Co2GeF8 in P-1 | r²SCAN+U | shear modulus: 30.4 GPa | Young's modulus: 80.7 GPa | Poisson ratio: 0.33 | density: 4.49 g/cm³ | hydrostatic bulk modulus: 74.7 GPa | universal anisotropy index: 2.9
ω-phase Al$_7$Cu$_2$Fe | r2SCAN | shear modulus: 79.8 GPa | Young's modulus: 197 GPa | Poisson ratio: 0.23 | density: 4.29 g/cm³ | hydrostatic bulk modulus: 123 GPa | universal anisotropy index: 0.12; vs expt.: density = 4.3 g/cm³ (tetragonal, β(FeCu))
copper zinc indium selenide Cu$_2$ZnInSe$_4$ in I$\bar{4}$2m | r2SCAN | shear modulus: 21.4 GPa | Young's modulus: 57.9 GPa | Poisson ratio: 0.35 | density: 5.63 g/cm³ | hydrostatic bulk modulus: 65.2 GPa | universal anisotropy index: 0.96
thallium copper tin sulfide Tl$_2$Cu$_2$SnS$_4$ in Ibam | r2SCAN | shear modulus: 12.6 GPa | Young's modulus: 34.0 GPa | Poisson ratio: 0.35 | density: 6.28 g/cm³ | hydrostatic bulk modulus: 37.7 GPa | universal anisotropy index: 2.1